Crystal  Symmetry  Theory  Result  observed
NaSb  P21/c  G₀W₀@r2SCAN  fast impact-ionisation onset E_onset (electrons, G0W0) 3.45 eV; theoretical E_g (G0W0, as used in the ionization rates) 1.10 eV; onset energy of fast impact ionization for holes (G0W0) 2.7 eV; one-shot GW lifetime of electrons 15 eV above the bottom of the conduction band 0.38 fs  band gap = 0.82 eV
Ruddlesden–Popper Sr3Ti2O7  I4/mmm  Boltzmann equation in r2SCAN  relative coherence contribution to the lattice thermal conductivity at room temperature (BTE, r2SCAN) 17.52 %; lattice thermal conductivity anisotropy ratio κ_max/κ_min at room temperature (BTE, r2SCAN) 1.96; κ_lat along the lowest-conductivity axis (T = 300 K, BTE, r²SCAN) 2.90 W/(m K); mean relative phonon linewidth at room temperature (BTE, r2SCAN) 4.13 %; average lattice thermal conductivity at room temperature from the Boltzmann transport equation with r2SCAN 4.75 W/(m K); r2SCAN orientationally averaged lattice thermal conductivity κ_lat for 20 nm grains at room temperature 3.43 W/(m K)  -